Calculated properties

Compound, Space group, System, Theory, Remark, Result
Rh-Ga compound Rh2Ga9, P2_1/c, "DFT-r2SCAN optimised structure, b_0 < a_0 < c_0", r2SCAN + Boltzmann transport with a constant mean free path, this method missed its lab check, direction-averaged ordinary low-field Hall coefficient R_H at 295 K (negative for electrons) 1.52 ×10⁻¹⁰ m³/C
regular Si-Si bond near the interface of SiO2 on relaxed Si0.25Ge0.75(001), -, "0.7 Å into the Si0.25Ge0.75 from interface 2, total charge 0, reaction: Si-Si + H2 → Si-H + H-Si", RPBE, one path at one site in one model; not checked against measurements, energy of the reaction-path starting point relative to the neutral site and H2 at infinite separation 1.71 eV; relative energy of the final state (zero: separated neutral site and H2 gas molecule) 1.35 eV
Zr3Cu4Ge2 (zirconium copper germanide), P-62m, r²SCAN geometry, r2SCAN with spin–orbit coupling + Boltzmann transport with a constant mean free path, the same calculation in r2SCAN missed its lab check, "low-field ordinary Hall constant at 295 K for a field applied along the a direction (positive if hole-like) -11.5 ×10⁻¹⁰ m³/C; R_H (ordinary, B → 0, B ∥ c, T = 295 K, negative if electron-like) -7.64 ×10⁻¹⁰ m³/C; direction-averaged ordinary low-field Hall coefficient R_H at 295 K (negative for electrons) -10.2 ×10⁻¹⁰ m³/C"
interstitial hydrogen in amorphous indium zinc oxide (In:Zn = 1:1), -, "sample #4, 162 atoms", r2SCAN, a learned potential made the glass; not checked against measurements, "average energy across every O site relative to the most stable form found, +1 charge state 1.01 eV; energy scatter (1σ) over all O sites, charge +1 0.41 eV"
bare Mo(110), -, "reaction C3H7Si* → C3H7* + Si* at a full inhibitor layer of trichloro(propyl)silane (bound by Si(nPr)Cl3 → SiC3H7* + 3 Cl*; 2.0 per nm²), 1.54 nm² cell", transition-state theory on rev-vdW-DF2//r2SCAN+rVV10, r2SCAN+rVV10 missed its lab check on layers' densities and losses; other bonds change too, "Arrhenius activation energy of the forward reaction at 250 °C 1.75 eV; common logarithm of the forward-reaction rate coefficient in s⁻¹ at 250 °C -3.6; log10 of the forward rate per site in s⁻¹ at 250 °C, ignoring the reverse reaction -3.6"
interstitial H defect in a metal/orthorhombic Hf0.5Zr0.5O2/metal sandwich with W(001) as both electrodes, -, "N = 7.5×10¹³ cm⁻², 1.4 Å from the electrode's outermost plane at interface 1", PBEsol, one site in one model, "Bader charge transfer from defect to electrode, in electrons gained by the electrode -0.35; charge state of the H atom by Bader charge partitioning -0.55 e"
"cleavage of hydrogen from surface-bound CHNH, with HCN and H both staying adsorbed, on tetragonal WSi2(112) terminated by silicon", -, -, harmonic transition-state theory on optB88-vdW//rev-vdW-DF2, the same calculation in rev-vdW-DF2 missed its lab check on barriers; the surface itself rearranges, "log10 of the site-normalized backward rate constant in s⁻¹ at unit coverages, 300 °C 2.0"
TiN/PdSi(010) interface with a thin melt-quenched TiN layer on MnP-type PdSi, -, "layer areal density 44 atoms/nm², average of 2 samples, 137 Å² in-plane cell", PBEsol + Boltzmann transport, "the same calculation in r2SCAN missed its lab check on pure metals; a learned potential made the layer; so thin a layer can crystallize, which makes the result depend on the cell; a lower electronic state was found but not used", "complement of the specularity parameter, 1 - p (0 for specular scattering) 0.909; (ρ_film − ρ_0)·t/2 for a thick film with two identical surfaces, averaged over current directions 21.27 μΩ cm nm; excess resistivity × film thickness per surface, thick-film limit, for current flow along [100] 15.60 μΩ cm nm; excess resistivity × film thickness per surface, thick-film limit, for current flow along [001] 26.97 μΩ cm nm"